Computed values

r2SCAN+rVV10 predicts that a gain peak (mostly the O-H stretch of weakly hydrogen-bonded OH bonded to Si; the 3rd highest in wavenumber of 3 such) in the infrared difference spectrum (after less before, reacting groups only, field normal to the surface, 20 cm-1 line width) of the step O-H* + HfCp2Cl2 → O-Hf(C5H5)2Cl* + HCl on α-cristobalite SiO2(101) with a single-silanol density of 4.9 nm⁻² (computational cell 1.6 nm² in area) (remark: such values missed their lab check in r2SCAN+rVV10; the product may have lower forms) has a harmonic wavenumber of 3674 cm-1.